Formula & Case & Theory & Result \\
\hline
gaseous CrO2HEt⁺ & doublet, rearranged, cation of: ethylhydridodioxochromium & ωB97X-D3(BJ) & minimum Cr-O distance 1.508 Å; minimum Cr-C distance 1.957 Å \\
gaseous Cr(acac)2⁻ & quartet, anion of: bis(acetylacetonato)chromium & ωB97X-D3(BJ) & shortest central atom–ligand distance d(Cr–O) 1.917 Å; maximum Cr–O distance (central atom to ligand) 2.061 Å; min ∠O-Cr-O 86 deg; ∠(O–Cr–O)_max 175 deg \\